Zr₃HfO₈ (space group No. 115) | PET-MAD-S 1.6+D3(BJ) (machine-learned potential) | volume: 11.1 Å³ per atom